With r2SCAN, we obtain for a silicon dangling bond back-bonded to three oxygen atoms near the interface of SiO2 with Si(110) (4.3 Å into the amorphous SiO2 from interface 2, total charge 0, reaction: Si• + H2O → Si-OH + H) (remark: one path at one site in one model; an end point may not be fully relaxed; the path dips below its end; not checked against measurements) an energy of the final state with respect to the neutral dangling bond plus free H2O of -0.59 eV.